Within DFT (r2SCAN), CdHgSSe (Pmm2) (+1.2% biaxial strain in the (001) plane) is found to have a distance from sulfur to the furthest atom in its first coordination sphere of 2.592 Å and an out-of-plane strain normal to (001) of -1.853 %. monoclinic Ge4S2SeTe (Pm, #6) ((001)-plane biaxial strain: +1%) was studied in rev-vdW-DF2, where its distance from sulfur to the furthest atom in its first coordination sphere equals 2.517 Å and its out-of-plane strain normal to (001) equals -0.596 %. Within rev-vdW-DF2, monoclinic Ge4SSe2Te (Pm, #6) ((001)-plane biaxial strain: +2%) is found to have a distance from sulfur to the furthest atom in its first coordination sphere of 2.543 Å and an out-of-plane strain normal to (001) of -0.884 %. Within PBE+D3(BJ), monoclinic Hf2ZrS6 (C2/m, #12) ((001)-plane biaxial strain: -1.5%) is found to have a distance from sulfur to the furthest atom in its first coordination sphere of 2.561 Å and an out-of-plane strain normal to (001) of 0.742 %. orthorhombic WSnS4 (Imma, #74) ((001)-plane biaxial strain: -1%) was studied in DFT (PBEsol), where its distance from sulfur to the furthest atom in its first coordination sphere equals 2.625 Å and its out-of-plane strain normal to (001) equals 0.646 %. orthorhombic NbW3S8 (Pmm2, #25) (uniaxial strain ∥ [001]: -2.4%) was studied in PBE+D3(BJ), where its distance from sulfur to the furthest atom in its first coordination sphere equals 2.435 Å and its strain averaged over the two transverse directions equals 0.402 %. Within r²SCAN+D3(BJ), orthorhombic BiSbS3 (Immm, #71) is found to have a distance from sulfur to the furthest atom in its first coordination sphere of 2.831 Å. Within DFT (PBEsol), HfSnS2Se2 (Cm) (+2.4% biaxial strain in the (001) plane) is found to have a distance from sulfur to the furthest atom in its first coordination sphere of 2.725 Å and an out-of-plane strain normal to (001) of -1.264 %.